Calculated properties

* Al2O3 with an IrMg metal gate: r2SCAN (remark: a learned potential made the glass; this method failed a lab check: effective work function on HfO₂) effective work function 3.42 eV
* HfO2 with an IrSc metal gate: r2SCAN (remark: a learned potential made the glass; this method failed a lab check: effective work function on HfO₂) effective work function 3.65 eV
* IrZr on amorphous Al2O3: r2SCAN (remark: a learned potential made the glass; this method failed a lab check: effective work function on HfO₂) effective work function 3.71 eV
* ZrO2 with a Ta3W metal gate: r2SCAN (remark: a learned potential made the glass; this method failed a lab check: effective work function on HfO₂) effective work function 3.91 eV